Task: estimate the r²SCAN result for rhombohedral Hf1 S1 Te1 (R3m).
Answer: volumetric mass density 6.792 g/cm³, average nearest-neighbor distance ⟨dNN⟩ 2.676 Å, lattice parameter a 3.723 Å, c 20.66 Å and average Hf-site bond length (3 nearest neighbors) 2.557 Å

Task: estimate the PBE result for tetragonal Cr2 La1 O6 Y1 (P4/mmm) (remark: not the ground state).
Answer: volumetric mass density 6.180 g/cm³, average nearest-neighbor distance ⟨dNN⟩ 2.079 Å, lattice parameter a 3.860 Å, c 7.715 Å and average Cr-site bond length (6 nearest neighbors) 1.930 Å

Task: estimate the r²SCAN result for cubic La1 O6 Pb2 Ta1 (Fm-3m).
Answer: volumetric mass density 8.611 g/cm³, average nearest-neighbor distance ⟨dNN⟩ 2.230 Å, lattice parameter a 8.619 Å and average La-site bond length (6 nearest neighbors) 2.329 Å

Measurements on Al1 Sb1 (F-43m) find a density of 4.26 g/cm³ (300 K).
Q: What does r²SCAN give for orthorhombic Al1 Sb1 (Cmcm)?
A: The volumetric mass density is 4.948 g/cm³, the average nearest-neighbor distance ⟨dNN⟩ is 2.744 Å, the lattice parameter a is 5.470 Å, the unit-cell parameter b is 6.847 Å, the c is 5.331 Å and the d_min(Al–any atom) is 2.744 Å.